| Compound | Symmetry | Method | Electron work function [eV] |
|---|---|---|---|
| Sc₄Te₃(110) | I4̄3d, No. 220 | r²SCAN | 2.78 |